DFT results

Formula	Symmetry	Theory	Result
hexagonal Mo₂BSn	P6₃/mmc, hexagonal	r2SCAN	density 8.897 g/cc; average nearest-neighbor distance 2.358 Å; unit-cell edge length a 3.217 Å; c lattice constant 13.38 Å; average nearest-neighbor distance at the 6-coordinate Sn site 2.875 Å
tetragonal RbKAgNbO₄	I4̄, tetragonal	HSE06	density 3.939 g/cc; average nearest-neighbor distance 2.135 Å; unit-cell edge length a 5.642 Å; c lattice constant 10.31 Å; average distance between K and its 4 nearest neighbours 2.718 Å; average distance between Rb and its 4 nearest neighbours 2.768 Å
monoclinic Ta₂NbSe₆H₃	Cm, monoclinic	HSE06+D3	density 7.691 g/cc; average nearest-neighbor distance 2.286 Å; unit-cell edge length a 5.880 Å; lattice parameter b 10.18 Å; c lattice constant 7.000 Å; β (conventional cell) 106.3 °
orthorhombic rhenium titanium molybdenum telluride ReTiMo₂Te₈	Pmm2, orthorhombic	r²SCAN+rVV10	density 7.737 g/cc; average nearest-neighbor distance 2.715 Å; unit-cell edge length a 3.595 Å; lattice parameter b 13.85 Å; c lattice constant 6.239 Å; average nearest-neighbor distance at the 6-coordinate Re site 2.699 Å
monoclinic BiSbS₂Te	P2/m, monoclinic	rVV10	density 6.007 g/cc; average nearest-neighbor distance 2.838 Å; unit-cell edge length a 7.236 Å; lattice parameter b 4.177 Å; c lattice constant 9.855 Å; β (conventional cell) 104.1 °
WTi4C5	P-6m2	PBEsol	density 6.928 g/cc; average nearest-neighbor distance 2.168 Å; unit-cell edge length a 2.972 Å; c lattice constant 13.64 Å; average nearest-neighbor distance at the 6-coordinate Ti site 2.198 Å
orthorhombic chromium iridium sulfide CrIrS	Cmcm, orthorhombic	r²SCAN+D3(BJ)	density 9.451 g/cc; average nearest-neighbor distance 2.375 Å; unit-cell edge length a 3.660 Å; lattice parameter b 14.16 Å; c lattice constant 3.745 Å; average nearest-neighbor distance at the 4-coordinate S site 2.412 Å
tetragonal Hf-Ru-Au compound Hf₃Ru₂Au	P4/mmm, tetragonal	r2SCAN	density 14.57 g/cc; average nearest-neighbor distance 2.822 Å; unit-cell edge length a 3.223 Å; c lattice constant 10.25 Å; average nearest-neighbor distance at the 8-coordinate Au site 2.948 Å
tetragonal Sc-Ag-Au compound ScAgAu	I4mm, tetragonal	r2SCAN	density 10.53 g/cc; average nearest-neighbor distance 2.870 Å; unit-cell edge length a 3.540 Å; c lattice constant 8.803 Å; average nearest-neighbor distance at the 10-coordinate Sc site 2.905 Å
trigonal TiRuCN	P3̄m1, trigonal	r2SCAN	density 7.194 g/cc; average nearest-neighbor distance 2.077 Å; unit-cell edge length a 2.925 Å; c lattice constant 10.90 Å; average nearest-neighbor distance at the 6-coordinate Ru site 2.205 Å
orthorhombic ordered Zr₀.₅Ti₀.₅NbN₂	Pmm2, orthorhombic	r2SCAN	density 7.372 g/cc; average nearest-neighbor distance 2.189 Å; unit-cell edge length a 3.011 Å; lattice parameter b 5.440 Å; c lattice constant 5.239 Å; average nearest-neighbor distance at the 6-coordinate Ti site 2.194 Å
rhombohedral CaCsSCl	R3m, rhombohedral	r²SCAN+rVV10	density 3.299 g/cc; average nearest-neighbor distance 2.960 Å; unit-cell edge length a 4.188 Å; c lattice constant 23.91 Å; average nearest-neighbor distance at the 3-coordinate Cs site 3.374 Å